First-principles data

| Crystal | Space group | Case | Functional | Remark | Result |
|---|---|---|---|---|---|
| 4H-SiC | - | P_{C}-Hᵢ associate, at the k site of the C sublattice, magnetization 0 μB (charge state +2) and 1 μB (charge state +1), metastable geometry in charge state +1 | HSE06 | one charge is never the lowest (negative U); it has rearranged away from the named sites; the pair isn't bound at some charges; such values missed their lab check | relaxation energy in charge state +2, from the equilibrium geometry of charge state +1 0.44 eV |
| β-Si3N4 | P63/m | Ge on Si's site next to interstitial H, net spin 1 μB at charge 0 and 0 μB at charge -1 | r2SCAN | it has rearranged away from the named sites; one charge is never the lowest (negative U); such values missed their lab check | relaxation energy in charge state 0, from the equilibrium geometry of charge state -1 0.95 eV; HR factor, q = 0, starting at the q = -1 geometry 24; accepting-mode phonon energy ħΩ for charge state 0, along the 0/-1 configuration coordinate 34 meV; relaxation energy in charge state -1, from the equilibrium geometry of charge state 0 1.11 eV; HR factor, q = -1, starting at the q = 0 geometry 28; accepting-mode phonon energy ħΩ for charge state -1, along the 0/-1 configuration coordinate 35 meV |
| alpha-Al2O3 | R-3c | Cu on Al's site, net spin 2 μB at charge 0 and 1 μB at charge -1 | HSE06 | such values missed their lab check | relaxation energy in charge state 0, from the equilibrium geometry of charge state -1 1.11 eV; HR factor, q = 0, starting at the q = -1 geometry 16; accepting-mode phonon energy ħΩ for charge state 0, along the 0/-1 configuration coordinate 57 meV; relaxation energy in charge state -1, from the equilibrium geometry of charge state 0 1.19 eV; HR factor, q = -1, starting at the q = 0 geometry 18; accepting-mode phonon energy ħΩ for charge state -1, along the 0/-1 configuration coordinate 56 meV |
| InGaZnO₄ | No. 10 | Si_{Ga}-Fᵢ associate, cation-ordered structure, total magnetic moment 2 μB for q = +2 and 1 μB for q = +1 | HSE06 | the same atoms are lower as another defect; the pair isn't bound at some charges; from an extrapolated curve; such values missed their lab check | relaxation energy in charge state +2, from the equilibrium geometry of charge state +1 1.01 eV; HR factor, q = +2, starting at the q = +1 geometry 33 |
| monoclinic HfO2 | P21/c | Nb on Hf's site next to interstitial H, net spin 1 μB at charge -1 and 2 μB at charge -2, in a metastable form at charge -1 | HISS | the pair isn't bound at some charges; such values missed their lab check | relaxation energy in charge state -1, from the equilibrium geometry of charge state -2 1.06 eV; HR factor, q = -1, starting at the q = -2 geometry 18; accepting-mode phonon energy ħΩ for charge state -1, along the -1/-2 configuration coordinate 53 meV; relaxation energy in charge state -2, from the equilibrium geometry of charge state -1 1.06 eV; HR factor, q = -2, starting at the q = -1 geometry 19; accepting-mode phonon energy ħΩ for charge state -2, along the -1/-2 configuration coordinate 50 meV |
| zincblende GaAs | No. 216 | Zn_{Ga}-V_{As} associate, spin state with total moment 1 μB for defect charge +1 and 0 μB for defect charge 0, metastable form of the defect at charge 0 | HISS | one charge is never the lowest (negative U); such values missed their lab check | relaxation energy in charge state 0, from the equilibrium geometry of charge state +1 0.70 eV |
| HfZrO4 | Pc | vacancy of O next to a vacancy of O, on the O site with 2 Hf + 2 Zr neighbours at a mean 2.19 Å and the O site with 2 Hf + 2 Zr neighbours at a mean 2.19 Å, net spin 0 μB at charge 0 and 1 μB at charge -1, in a metastable form at charge 0 | DD-r2SCAN | one charge is never the lowest (negative U); such values missed their lab check | relaxation energy in charge state 0, from the equilibrium geometry of charge state -1 0.75 eV; HR factor, q = 0, starting at the q = -1 geometry 18; accepting-mode phonon energy ħΩ for charge state 0, along the 0/-1 configuration coordinate 31 meV; relaxation energy in charge state -1, from the equilibrium geometry of charge state 0 0.70 eV; HR factor, q = -1, starting at the q = 0 geometry 17; accepting-mode phonon energy ħΩ for charge state -1, along the 0/-1 configuration coordinate 30 meV |
| zincblende SiGe | - | Cu_{Si} center, ordered alloy, total magnetic moment 1 μB for q = -2 and 0 μB for q = -3 | HISS | such values missed their lab check | relaxation energy in charge state -2, from the equilibrium geometry of charge state -3 0.13 eV; HR factor, q = -2, starting at the q = -3 geometry 8.3; accepting-mode phonon energy ħΩ for charge state -2, along the -2/-3 configuration coordinate 16 meV; relaxation energy in charge state -3, from the equilibrium geometry of charge state -2 0.12 eV; HR factor, q = -3, starting at the q = -2 geometry 8.1; accepting-mode phonon energy ħΩ for charge state -3, along the -2/-3 configuration coordinate 15 meV |
| HfSiO₄ | No. 141 | N_{O} center, spin state with total moment 0 μB for defect charge +5 and 1 μB for defect charge +4, metastable form of the defect at charge +4 | HISS | it has rearranged away from the named sites; the same atoms are lower as another defect; an unsure charge correction; such values missed their lab check | relaxation energy in charge state +5, from the equilibrium geometry of charge state +4 3.90 eV; relaxation energy in charge state +4, from the equilibrium geometry of charge state +5 0.64 eV |
| 2H-MoTe2 | P63/mmc | Rh on Mo's site | DD-RSH-CAM | unreliable, as a larger cell changes the relaxation energy greatly | relaxation energy E_rel (hole capture, initial charge -1) 0.13 eV; average vibrational quantum for hole capture by a center of charge -1 14 meV |
| rutile TiO₂ | - | V_{Ti} center, spin-polarized, total moment 2 μB at charge state 0 and 1 μB at charge state -1 | r2SCAN | one charge is never the lowest (negative U); depends on the cell's size; from an extrapolated curve; such values missed their lab check | relaxation energy in charge state 0, from the equilibrium geometry of charge state -1 1.19 eV |
| alpha-quartz GeO₂ | - | Hᵢ center, spin-polarized, total moment 0 μB at charge state +1 and 1 μB at charge state 0 | DD-r2SCAN | one charge is never the lowest (negative U); such values missed their lab check | relaxation energy in charge state +1, from the equilibrium geometry of charge state 0 2.69 eV; HR factor, q = +1, starting at the q = 0 geometry 100; accepting-mode phonon energy ħΩ for charge state +1, along the +1/0 configuration coordinate 25 meV; accepting-mode phonon energy ħΩ for charge state 0, along the +1/0 configuration coordinate 23 meV; full width at half maximum of the emission band at 0 K for hole capture at charge 0 0.60 eV |
| α-quartz SiO₂ | - | N_{O}-Fᵢ associate, spin-polarized, total moment 1 μB at charge state -1 and 0 μB at charge state -2 | HSE06 | it has rearranged away from the named sites; the pair isn't bound at some charges; such values missed their lab check | relaxation energy in charge state -1, from the equilibrium geometry of charge state -2 1.61 eV; relaxation energy in charge state -2, from the equilibrium geometry of charge state -1 2.43 eV |
| α-Ge | - | Ir_{Ge} center | HSE06 | an unsure finite-size correction; unreliable, as a larger cell changes the relaxation energy greatly; this method missed its lab check on levels | relaxation energy E_rel (hole capture, initial charge -1) 0.30 eV |
| w-AlN | - | Ti_{Al}-Hᵢ associate, spin state with total moment 0 μB for defect charge +2 and 1 μB for defect charge +1, metastable form of the defect at charge +2 | r2SCAN | one charge is never the lowest (negative U); the pair isn't bound at some charges; such values missed their lab check | relaxation energy in charge state +2, from the equilibrium geometry of charge state +1 0.84 eV; HR factor, q = +2, starting at the q = +1 geometry 12; accepting-mode phonon energy ħΩ for charge state +2, along the +2/+1 configuration coordinate 63 meV; relaxation energy in charge state +1, from the equilibrium geometry of charge state +2 0.84 eV; HR factor, q = +1, starting at the q = +2 geometry 13; accepting-mode phonon energy ħΩ for charge state +1, along the +2/+1 configuration coordinate 58 meV |
| AlSb | No. 216 | C_{Al} center | r2SCAN+rVV10 with HSE06 band edges | unreliable, as a larger cell changes the relaxation energy greatly; this method missed its lab check on levels | relaxation energy E_rel (electron capture, initial charge +1) 0.14 eV |
| wurtzite GaN | No. 186 | Cd_{Ga}-V_{Ga} associate, spin state with total moment 0 μB for defect charge 0 and 1 μB for defect charge -1, metastable form of the defect at charge -1 | HISS | the same atoms are lower as another defect; a lower electronic state was found; such values missed their lab check | relaxation energy in charge state 0, from the equilibrium geometry of charge state -1 1.12 eV; HR factor, q = 0, starting at the q = -1 geometry 30; accepting-mode phonon energy ħΩ for charge state 0, along the 0/-1 configuration coordinate 34 meV; relaxation energy in charge state -1, from the equilibrium geometry of charge state 0 1.09 eV; HR factor, q = -1, starting at the q = 0 geometry 32; accepting-mode phonon energy ħΩ for charge state -1, along the 0/-1 configuration coordinate 31 meV |
| monoclinic ZrO₂ | - | Cᵢ center, spin state with total moment 1 μB for defect charge -1 and 0 μB for defect charge -2, metastable form of the defect at charge -1 | r2SCAN | one charge is never the lowest (negative U); such values missed their lab check | relaxation energy in charge state -1, from the equilibrium geometry of charge state -2 1.00 eV; HR factor, q = -1, starting at the q = -2 geometry 24; accepting-mode phonon energy ħΩ for charge state -1, along the -1/-2 configuration coordinate 34 meV; relaxation energy in charge state -2, from the equilibrium geometry of charge state -1 1.02 eV; HR factor, q = -2, starting at the q = -1 geometry 22; accepting-mode phonon energy ħΩ for charge state -2, along the -1/-2 configuration coordinate 40 meV |
| alpha-CaF₂ | - | V_{Ca} center, spin-polarized, total moment 1 μB at charge state -1 and 0 μB at charge state -2 | DD-r2SCAN | such values missed their lab check | relaxation energy in charge state -1, from the equilibrium geometry of charge state -2 2.59 eV; relaxation energy in charge state -2, from the equilibrium geometry of charge state -1 4.14 eV |
| B4 ZnO | - | N_{O}-V_{Zn} associate, spin-polarized, total moment 1 μB at charge state +2 and 2 μB at charge state +1 | r2SCAN | one charge is never the lowest (negative U); the same atoms are lower as another defect; it has rearranged away from the named sites; from an extrapolated curve; such values missed their lab check | relaxation energy in charge state +2, from the equilibrium geometry of charge state +1 1.45 eV; relaxation energy in charge state +1, from the equilibrium geometry of charge state +2 2.71 eV |
| zincblende AlAs | No. 216 | Hᵢ center, spin-polarized, total moment 1 μB at charge state 0 and 0 μB at charge state -1 | r2SCAN | one charge is never the lowest (negative U); from an extrapolated curve; such values missed their lab check | relaxation energy in charge state 0, from the equilibrium geometry of charge state -1 0.64 eV; HR factor, q = 0, starting at the q = -1 geometry 30 |
| c-Si | - | Pt_{Si} center | DD-RSH-CAM | not converged with the cell's size; unreliable, as a larger cell changes the relaxation energy greatly | relaxation energy E_rel (electron capture, initial charge +1) 0.22 eV |
| C | Fd-3m | O on C's site, net spin 1 μB at charge -1 and 0 μB at charge -2 | DD-r2SCAN | such values missed their lab check | relaxation energy in charge state -1, from the equilibrium geometry of charge state -2 0.15 eV; HR factor, q = -1, starting at the q = -2 geometry 2.2; accepting-mode phonon energy ħΩ for charge state -1, along the -1/-2 configuration coordinate 67 meV; relaxation energy in charge state -2, from the equilibrium geometry of charge state -1 0.18 eV; HR factor, q = -2, starting at the q = -1 geometry 2.7; accepting-mode phonon energy ħΩ for charge state -2, along the -1/-2 configuration coordinate 68 meV |
| rhombohedral Bi₂Te₃ | - | Pd_{Bi} center | HSE06 | a charge may not be stable; unreliable, as a larger cell changes the relaxation energy greatly; this method missed its lab check on levels | relaxation energy E_rel (electron capture, initial charge 0) 0.34 eV; avg. phonon energy (e⁻ capture at q = 0) 9 meV |
| beta-Ga₂O₃ | No. 12 | Sr_{Ga} center, 6-coordinate Ga site, mean Ga–O bond length 2.00 Å, spin-only moments 2 μB (charge +1) and 1 μB (charge 0), charge 0 in a higher-lying local minimum | DD-r2SCAN | the same atoms are lower as another defect; such values missed their lab check | relaxation energy in charge state +1, from the equilibrium geometry of charge state 0 1.19 eV; HR factor, q = +1, starting at the q = 0 geometry 34; accepting-mode phonon energy ħΩ for charge state +1, along the +1/0 configuration coordinate 30 meV; relaxation energy in charge state 0, from the equilibrium geometry of charge state +1 1.41 eV; HR factor, q = 0, starting at the q = +1 geometry 35; accepting-mode phonon energy ħΩ for charge state 0, along the +1/0 configuration coordinate 36 meV |
| wurtzite BeO | No. 186 | Hᵢ center, spin state with total moment 0 μB for defect charge +1 and 1 μB for defect charge 0, metastable form of the defect at charge +1 | r2SCAN | one charge is never the lowest (negative U); from an extrapolated curve; such values missed their lab check | relaxation energy in charge state 0, from the equilibrium geometry of charge state +1 4.16 eV |
| tetragonal SrTiO₃ | No. 140 | Tc_{Ti} center, spin-polarized, total moment 2 μB at charge state +1 and 3 μB at charge state 0 | DD-r2SCAN | depends on the cell's size; may include a distortion of the host itself; such values missed their lab check | relaxation energy in charge state +1, from the equilibrium geometry of charge state 0 0.94 eV; HR factor, q = +1, starting at the q = 0 geometry 18; accepting-mode phonon energy ħΩ for charge state +1, along the +1/0 configuration coordinate 44 meV; relaxation energy in charge state 0, from the equilibrium geometry of charge state +1 0.97 eV; HR factor, q = 0, starting at the q = +1 geometry 18; accepting-mode phonon energy ħΩ for charge state 0, along the +1/0 configuration coordinate 45 meV |
| CuAu-I ordered InGaAs₂ | No. 115 | As_{Ga} center, spin-polarized, total moment 0 μB at charge state +2 and 1 μB at charge state +1 | r2SCAN | such values missed their lab check | relaxation energy in charge state +2, from the equilibrium geometry of charge state +1 0.15 eV; HR factor, q = +2, starting at the q = +1 geometry 8.5; accepting-mode phonon energy ħΩ for charge state +2, along the +2/+1 configuration coordinate 16 meV; relaxation energy in charge state +1, from the equilibrium geometry of charge state +2 0.15 eV; HR factor, q = +1, starting at the q = +2 geometry 8.9; accepting-mode phonon energy ħΩ for charge state +1, along the +2/+1 configuration coordinate 16 meV |
| cubic ZnSe | - | Ti_{Zn} center, spin-polarized, total moment 1 μB at charge state +1 and 2 μB at charge state 0 | HISS | such values missed their lab check | relaxation energy in charge state +1, from the equilibrium geometry of charge state 0 0.36 eV; HR factor, q = +1, starting at the q = 0 geometry 16; accepting-mode phonon energy ħΩ for charge state +1, along the +1/0 configuration coordinate 22 meV; relaxation energy in charge state 0, from the equilibrium geometry of charge state +1 0.37 eV; HR factor, q = 0, starting at the q = +1 geometry 16; accepting-mode phonon energy ħΩ for charge state 0, along the +1/0 configuration coordinate 22 meV |
| cubic Y2O3 | Ia-3 | Sb on Y's site, on the Y site with 6 O neighbours at a mean 2.28 Å, net spin 1 μB at charge -3 and 0 μB at charge -4 | DD-r2SCAN | it has rearranged away from the named sites; one charge is never the lowest (negative U); the same atoms are lower as another defect; such values missed their lab check | relaxation energy in charge state -3, from the equilibrium geometry of charge state -4 1.03 eV; HR factor, q = -3, starting at the q = -4 geometry 33; accepting-mode phonon energy ħΩ for charge state -3, along the -3/-4 configuration coordinate 25 meV; relaxation energy in charge state -4, from the equilibrium geometry of charge state -3 1.09 eV; HR factor, q = -4, starting at the q = -3 geometry 32; accepting-mode phonon energy ħΩ for charge state -4, along the -3/-4 configuration coordinate 28 meV |
| zincblende BAs | - | Ge_{B} center, spin-polarized, total moment 0 μB at charge state +1 and 1 μB at charge state 0 | HISS | such values missed their lab check | relaxation energy in charge state +1, from the equilibrium geometry of charge state 0 0.02 eV; HR factor, q = +1, starting at the q = 0 geometry 0.56; accepting-mode phonon energy ħΩ for charge state +1, along the +1/0 configuration coordinate 37 meV; relaxation energy in charge state 0, from the equilibrium geometry of charge state +1 0.02 eV; HR factor, q = 0, starting at the q = +1 geometry 0.53; accepting-mode phonon energy ħΩ for charge state 0, along the +1/0 configuration coordinate 34 meV |